Q: What does DFT (r2SCAN) give for InGaPSb (Pmm2) (-1.5% uniaxial strain along [100])?
A: The computed minimum direct band gap is 0.172 eV.

Task: estimate the DFT (r2SCAN) result for Cu₂SnS₃ (copper tin sulfide) (Imm2, No. 44) (+2% biaxial (001) strain at constant perpendicular cell length).
Answer: electronic DOS in a window of about ±0.2 eV centered on the Fermi energy 0.057 states/eV per atom, E(ε) − E(0) 7.708 meV/atom and mean in-plane stress σ∥ (positive = tensile) 2.945 GPa

Task: estimate the r2SCAN+D4 result for CsLiSO₄ (F4̄3m, No. 216) (using the CsLiSeO₄ cell parameters).
Answer: lowest optical-branch frequency at the BZ center (negative for an imaginary mode) 64.28 1/cm, relative permittivity εr (electronic contribution, averaged over directions) 2.153, n_avg (long-wavelength limit, mean over directions) 1.467 and birefringence n∥ − n⊥ relative to the optic axis 0.000

Q: What does DFT (r2SCAN) give for ZrGeO4 (I41/a) (-0.75% biaxial strain in the (001) plane)?
A: The lowest optical-branch frequency at the BZ center (negative for an imaginary mode) is 168.5 1/cm.

Q: What does DFT (r2SCAN) give for MgAl₂TiO₆ (magnesium aluminum titanium oxide) (R3, No. 146) (remark: without LO-TO splitting)?
A: The highest-frequency Γ mode without LO–TO splitting is 729 1/cm.

Q: What does DFT (r2SCAN) give for D019 Fe3Sn (P63/mmc) (+2.4% biaxial strain in the (0001) plane, other dimensions held)?
A: The mean nearest-neighbour distance is 2.574 Å, the min. Sn–1NN distance is 2.813 Å and the d_max from Sn to its first coordination shell is 2.824 Å.

Q: What does hybrid DFT (HSE06) give for Cd₂Mg₃S₂Te₃ (R3m, No. 160) (under biaxial strain of -1% in the (0001) plane)?
A: The cell volume per atom is 29.6 Å³/atom.

Q: What does r2SCANh give for NaLuO₂ (sodium lutetium oxide) (I4₁/amd, No. 141)?
A: The computed band gap is 5.55 eV.

Task: estimate the PET-OMAD-S (machine-learned potential) result for SbSe5 (P2/m).
Answer: ΔHf -0.06 eV atom⁻¹

Q: What does EAM (force field) give for the Ti-Co-Pt compound TiCo₂Pt (P4/mmm, No. 123) (under biaxial strain of -1.5% in the (001) plane) (remark: doubtful: it relaxed to a cell whose proportions differ from the given one's by over 8%)?
A: The lowest optical-branch frequency at the BZ center (negative for an imaginary mode) is 138.6 1/cm.

Q: What does hybrid DFT (HSE06) give for the Cu-Ag compound Cu₂Ag₃ (C2/m, No. 12) (remark: doubtful: it relaxed to a cell whose proportions differ from the given one's by over 8%; without LO-TO splitting)?
A: The highest-frequency Γ mode without LO–TO splitting is 172 1/cm.

Task: estimate the SevenNet-l3i5 (machine-learned potential) result for the Ba-Pt-Zn-Al compound BaPtZnAl₂ (I4mm, No. 107).
Answer: ΔHf -0.65 eV atom⁻¹

Task: estimate the RPA@r2SCAN result for ScGa₄N₅ (scandium gallium nitride) (I4/m, No. 87).
Answer: ΔHf -0.53 eV atom⁻¹

Task: estimate the DFT (LDA) result for AuNbF₆ (gold niobium fluoride) (Fm3̄m, No. 225) (remark: without LO-TO splitting).
Answer: highest-frequency Γ mode without LO–TO splitting 675 1/cm

Q: What does DFT (r2SCAN) give for Pb₂O₃ (lead oxide) (P2₁/c, No. 14) (4 GPa)?
A: The length of lattice vector a is 7.490 Å, the b is 5.608 Å, the lattice parameter c is 7.741 Å, the D_calc is 10.27 g cm⁻³, the mean nearest-neighbour distance is 2.168 Å and the min. Pb–1NN distance is 2.099 Å.
In the lab, Pb2O3 (P21/c) at ambient pressure shows a density of 10.05 g/cm³ (298 K).

Task: estimate the DFT (PBEsol) result for Zr₃NiO (zirconium nickel oxide) (Cmcm, No. 63) (under biaxial strain of -1% in the (001) plane).
Answer: electronic DOS in a window of about ±0.2 eV centered on the Fermi energy 0.649 states/eV per atom, E(ε) − E(0) 3.132 meV/atom and mean in-plane stress σ∥ (positive = tensile) -3.280 GPa

Task: estimate the DFT (r2SCAN) result for the In-Pb compound InPb (P4/mmm, No. 123) (using the InSn cell parameters).
Answer: electronic DOS in a window of about ±0.2 eV centered on the Fermi energy 0.446 states/eV per atom and average Fermi velocity 12.14 10⁵ m/s

Q: What does BEEF-vdW give for WRuSi₂ (tungsten ruthenium silicide) (P6̄m2, No. 187)?
A: The lowest optical-branch frequency at the BZ center (negative for an imaginary mode) is 155.2 1/cm.

Q: What does HSE03 give for the Hf-Ti-Mn-Au compound HfTiMnAu (P4mm, No. 99) (using the HfTiMnNi cell parameters)?
A: The electronic DOS in a window of about ±0.2 eV centered on the Fermi energy is 0.593 states/eV per atom and the average Fermi velocity is 4.030 10⁵ m/s.

Q: What does r2SCAN+rVV10 give for FeMo₅Ge₂ (iron molybdenum germanide) (P4̄m2, No. 115)?
A: The electronic DOS in a window of about ±0.4 eV centered on the Fermi energy is 0.576 states/eV per atom, the spin polarization around the Fermi energy is 6.47 % and the highest spin moment of any atom is 2.696 Bohr magnetons.

Task: estimate the DFT (PBEsol) result for the Pd-Au compound Pd₃Au (Pmm2, No. 25).
Answer: cell volume per atom 15.2 Å³/atom

Q: What does vdW-DF3-opt1 give for the Ti-Nb-Mo-Al compound TiNbMoAl (P4mm, No. 99)?
A: The cell volume per atom is 16.1 Å³/atom.

Task: estimate the DFT (PBEsol) result for In₂Al₂PSb₃ (P3m1, No. 156).
Answer: lowest optical-branch frequency at the BZ center (negative for an imaginary mode) 30.61 1/cm

Task: estimate the DFT (r2SCAN) result for GeSiC₂ (R3m, No. 160) (10 GPa).
Answer: cell volume per atom 11.1 Å³/atom